Simulation summary

Zr(NMe2)4 adsorbed on bare Rh(111), coverage 1.01 × 10¹⁴ cm⁻², molecular state
functional: r2SCAN+rVV10
shortest bond length between an Zr atom of the adsorbate and an Rh atom of the surface: 2.77 Å
shortest bond length between an N atom of the adsorbate and an Rh atom of the surface: 2.16 Å
largest adsorption-induced change in Zr-N bond length: 0.107 Å
largest adsorption-induced change in C-N bond length: 0.021 Å
largest adsorption-induced change in C-H bond length: 0.012 Å